{"compound": "YMnPt6", "space_group": "P4/mmm, no. 123", "method": "r2SCAN", "energy of formation [eV per atom]": -0.76}
{"compound": "Rb4LaCe3S8", "space_group": "R-3m", "method": "r2SCAN+rVV10", "distance to the next valence band of its spin [eV]": 0.00, "distance to the valence top of the other spin [eV]": 2.04}
{"compound": "YPt6Zn", "space_group": "P4/mmm, no. 123", "method": "r2SCAN", "interband ε2 (3 eV)": 16, "interband ε2 (5 eV)": 8.4}
{"compound": "Sr2PdCuN", "space_group": "P4/mmm, no. 123", "method": "r2SCAN", "states at the Fermi level [per eV per atom]": 0.18}